[RPBE] aluminum nitride (space group #186), ordered alloy with Zn substituting for 1 of 8 Al atoms, wurtzite-type, uncharged Al7ZnN8 cell in space group P3m1, [0001] tensile loading with all other stresses relaxed to zero (remark: not checked against measurements; earlier instabilities weren't tested): theoretical tensile strength, taken at the first true-stress peak = 33.3 GPa, critical engineering strain εc at peak tensile stress = 14.3 %, ideal tensile strength change (σ_alloy − σ_host)/σ_host = -6.1 %
[r2SCAN] bcc Mo Σ9(114)[1-10] STGB (interstitial H at the boundary), GB area per H atom 0.21 nm², pulled perpendicular to the GB at 0 K with Poisson contraction suppressed, GBs spaced 14 Å apart in a 36-site bicrystal of minimum transverse size 4.5 Å (remark: not checked against measurements; usually a few % past an instability): ideal tensile strength σ_max (peak normal stress) = 27.8 GPa
[r2SCAN] gallium(III) arsenide (space group #216), ordered alloy with Ge substituting for 1 of 8 Ga atoms, Ga7GeAs8 (F-43m), uncharged cell, stretched in the [111] direction with all other strains free to relax (remark: not checked against measurements; earlier instabilities weren't tested): theoretical tensile strength, taken at the first true-stress peak = 11.7 GPa, critical engineering strain εc at peak tensile stress = 16.7 %, ideal tensile strength change (σ_alloy − σ_host)/σ_host = -11.4 %
[r2SCAN] cubic tungsten (space group #229), tensile axis ∥ [211], all other σij = 0 (remark: this method missed its lab check): theoretical tensile strength, taken at the first true-stress peak = 32.1 GPa, σ_ideal/E = 0.077